Calculated properties

crystal, case, method, remark, quadrupole coupling C_Q of ¹¹⁵In [MHz]
amorphous InGaZnO4, "In atom (bonded to 5 O; 3.59 Å from the defect) at an O vacancy (charge +2; the missing O was bonded to 2 In, 1 Ga and 1 Zn; nearest metals In at 2.3 Å, In at 2.3 Å, Zn at 2.5 Å, Ga at 2.9 Å and Ga at 3.2 Å)", HSE06 on r2SCAN geometries, "such values missed their lab check, which had only other elements; a learned potential made the glass", 278